DFT results

DFT-PBEsol run on hexagonal NdFeNi4 (P-6m2), under 8 GPa pressure finished: unit cell dimension a = 4.787 angstrom, cell length c = 3.865 angstrom, density = 9.413 g cm⁻³, avg. NN distance rNN = 2.441 angstrom, shortest Ni–X distance (X in the first shell) = 2.376 angstrom, d_max from Ni to its first coordination shell = 2.394 angstrom
DFT-PBEsol run on beta-Si3N4 (P63/m), at 6 GPa finished: unit cell dimension a = 7.565 angstrom, cell length c = 2.890 angstrom, density = 3.253 g cm⁻³, avg. NN distance rNN = 1.723 angstrom, shortest Si–X distance (X in the first shell) = 1.721 angstrom, d_max from Si to its first coordination shell = 1.729 angstrom; vs measured: Si3N4 (β, P63/m) at ambient pressure: a = 7.595 Å, density 3200 kg/m³